## monoclinic Ga2Au4Ba3 (C2/m)
DFT (r2SCAN) results
partial DOS of Ba 5d states at EF per eV and Ba atom: 0.58
partial DOS of Au 5d states at EF per eV and Au atom: 0.074
partial DOS of Ga 4s states at EF per eV and Ga atom: 0.054
partial DOS of Ga 4p states at EF per eV and Ga atom: 1.16

## monoclinic Co4Hf3As4 (Pm)
DFT (r2SCAN) results
partial DOS of Hf 5d states at EF per eV and Hf atom: 0.31
partial DOS of Co 3d states at EF per eV and Co atom: 0.59
partial DOS of As 4s states at EF per eV and As atom: 0.009
partial DOS of As 4p states at EF per eV and As atom: 0.089

## TaPd12Cu6 (R-3)
DFT (r2SCAN) results
partial DOS of Ta 5d states at EF per eV and Ta atom: 0.45
partial DOS of Pd 4d states at EF per eV and Pd atom: 0.30
partial DOS of Cu 3d states at EF per eV and Cu atom: 0.13

## monoclinic Ir2Mg3Ca2 (C2/m)
DFT (r2SCAN) results
partial DOS of Ca 3d states at EF per eV and Ca atom: 0.29
partial DOS of Ir 5d states at EF per eV and Ir atom: 0.39

## rhombohedral AlGaO2 (R-3m)
DFT (r2SCAN) results
partial DOS of Ga 4s states at EF per eV and Ga atom: 0.023
partial DOS of Ga 4p states at EF per eV and Ga atom: 0.005
partial DOS of Al 3p states at EF per eV and Al atom: 0.002
partial DOS of O 2p states at EF per eV and O atom: 0.003

## RhPtGa4 (P4/mmm)
DFT (r2SCAN) results
partial DOS of Rh 4d states at EF per eV and Rh atom: 0.48
partial DOS of Pt 5d states at EF per eV and Pt atom: 0.22
partial DOS of Ga 4s states at EF per eV and Ga atom: 0.056
partial DOS of Ga 4p states at EF per eV and Ga atom: 0.32

## tetragonal CuTa4B (P4/mcc)
DFT (r2SCAN) results
partial DOS of Ta 5d states at EF per eV and Ta atom: 0.61
partial DOS of Cu 3d states at EF per eV and Cu atom: 0.22
partial DOS of B 2p states at EF per eV and B atom: 0.11

## trigonal AmPa2O6 (P-3m1)
DFT (r2SCAN) results
partial DOS of Pa 6d states at EF per eV and Pa atom: 0.049
partial DOS of Pa 5f states at EF per eV and Pa atom: 1.24
partial DOS of Am 6d states at EF per eV and Am atom: 0.029
partial DOS of Am 5f states at EF per eV and Am atom: 1.58
partial DOS of O 2p states at EF per eV and O atom: 0.033

## tetragonal SnLa4As2 (I-42d)
r2SCAN+rVV10 results
partial DOS of La 5d states at EF per eV and La atom: 1.28
partial DOS of La 4f states at EF per eV and La atom: 0.11
partial DOS of Sn 5s states at EF per eV and Sn atom: 0.008
partial DOS of Sn 5p states at EF per eV and Sn atom: 0.17
partial DOS of As 4s states at EF per eV and As atom: 0.010
partial DOS of As 4p states at EF per eV and As atom: 0.11

## tetragonal AlIr3Ca2Si4 (P-4m2)
DFT (r2SCAN) results
partial DOS of Ca 3d states at EF per eV and Ca atom: 0.37
partial DOS of Ir 5d states at EF per eV and Ir atom: 0.58
partial DOS of Al 3p states at EF per eV and Al atom: 0.20
partial DOS of Si 3p states at EF per eV and Si atom: 0.41

## PtIn6Bi2 (P-62m)
r2SCAN+rVV10 results
partial DOS of Pt 5d states at EF per eV and Pt atom: 0.21
partial DOS of In 5s states at EF per eV and In atom: 0.15
partial DOS of In 5p states at EF per eV and In atom: 0.27
partial DOS of Bi 6s states at EF per eV and Bi atom: 0.062
partial DOS of Bi 6p states at EF per eV and Bi atom: 0.40

## orthorhombic Zn3Ir2Mg (Cmmm)
DFT (r2SCAN) results
partial DOS of Ir 5d states at EF per eV and Ir atom: 0.32
partial DOS of Zn 3d states at EF per eV and Zn atom: 0.011

## orthorhombic Al4Ag4Y3 (Immm)
DFT (r2SCAN) results
partial DOS of Y 4d states at EF per eV and Y atom: 0.92
partial DOS of Ag 4d states at EF per eV and Ag atom: 0.067
partial DOS of Al 3p states at EF per eV and Al atom: 0.40

## cubic AlBaGe (P213)
DFT (r2SCAN) results
partial DOS of Ba 5d states at EF per eV and Ba atom: 0.15
partial DOS of Al 3p states at EF per eV and Al atom: 0.21
partial DOS of Ge 4s states at EF per eV and Ge atom: 0.012
partial DOS of Ge 4p states at EF per eV and Ge atom: 0.069

## monoclinic MnPbAg2Br8 (P2/m)
r2SCAN+U+rVV10 results
partial DOS of Ag 4d states at EF per eV and Ag atom: 0.50
partial DOS of Pb 6s states at EF per eV and Pb atom: 0.44
partial DOS of Pb 6p states at EF per eV and Pb atom: 0.014
partial DOS of Mn 3d states at EF per eV and Mn atom: 0.32
partial DOS of Br 4p states at EF per eV and Br atom: 0.64

## monoclinic Au2P2S6 (C2/m)
r2SCAN+rVV10 results
partial DOS of Au 5d states at EF per eV and Au atom: 0.18
partial DOS of P 3p states at EF per eV and P atom: 0.021
partial DOS of S 3p states at EF per eV and S atom: 0.13